1. an isolated pair of neutral Se and Bi atoms, lowest electronic state found, positive if the Bi end is positive: scalar-relativistic r2SCAN dipole moment (0.8 Å apart) -2.07 D, dipole moment (0.9 Å apart) -1.51 D, dipole moment (1 Å apart) -1.10 D, dipole moment (1.1 Å apart) -0.88 D, dipole moment (1.2 Å apart) -0.79 D, dipole moment (1.3 Å apart) -0.75 D